Q: What does PBEsol on HSE06 geometries give for a chromium substitutional on aluminum in alpha-Al2O3 (charge +2, spin 1/2, about C1 symmetry, nucleus: O with 1 Cr at 1.82 Å and 3 Al at 1.92 to 2.07 Å, 1.82 Å from the atom with the most spin) (remark: the sign means little, as η is near 1)?
A: The quadrupole coupling eQVzz/h of ¹⁷O is 3.39 MHz.

Q: What does PBEsol on HSE06 geometries give for a pair made of a titanium substitutional on zirconium and an oxygen self-interstitial in monoclinic ZrO2 [P21/c] (charge -1, spin 1/2, about C1 symmetry, nucleus: O with 3 Zr at 2.05 to 2.18 Å, 2.53 Å from the atom with the most spin) (remark: this charge is never the stable one; the sign means little, as η is near 1)?
A: The quadrupole coupling eQVzz/h of ¹⁷O is -0.70 MHz.

Task: estimate the r2SCAN on HSE06 geometries result for a pair made of a carbon substitutional on oxygen and a calcium substitutional on hafnium in monoclinic HfO2 (charge -1, spin 1/2, on the O site with 3 Hf at a mean 2.08 Å, about C1 symmetry, nucleus: O with 3 Hf at 2.04 to 2.14 Å, 2.72 Å from the atom with the most spin) (remark: the sign means little, as η is near 1).
Answer: quadrupole coupling eQVzz/h of ¹⁷O -0.59 MHz